compound; symmetry; system; theory; remark; result
magnesium cadmium mercury telluride MgCd3HgTe5; Cm; (010) surface, 4.6-Å-thick slab; rMS-RPBEl; doubtful: it includes the strain energy of another functional's geometry; surface energy σ 0.11 J m⁻²
barium gadolinium palladium oxide BaGd2PdO5; P4/mbm; (101) surface, 8.7-Å-thick slab; HSE; doubtful: it includes the strain energy of another functional's geometry; surface energy σ 1.18 J m⁻²
Ni-Cu compound Ni5Cu; P-6m2; (11-20) surface, 7.4-Å-thick slab; HSE; -; computed energy band gap 0.00 eV
magnesium ruthenium rhodium silicide MgRuRhSi; F-43m; -; r²SCAN; -; unit-cell parameter a 5.941 Å
In3Se4; R-3m; -; HSE06+D3(BJ); -; mean density of states in a window of roughly ±0.4 eV centred on EF 0.145 states/eV per atom
Sc-Ru-Ni compound Sc3Ru2Ni; P4/mmm; neutral Sc-on-Ru antisite defect (ScRu), supercell of 24 atoms; r²SCAN; doubtful; mean density of states in a window of roughly ±0.4 eV centred on EF 0.466 states/eV per atom
rubidium potassium phosphide RbK2P; Fm-3m; (110) surface, 16.8-Å-thick slab; DFT-LDA; -; CBM depth below vacuum 2.46 eV
cotunnite HfO2; Pnma; Cd substituting for Hf, 1 in 8; DFT-LDA; doubtful: it includes the strain energy of another functional's geometry; substitution energy 11.13 eV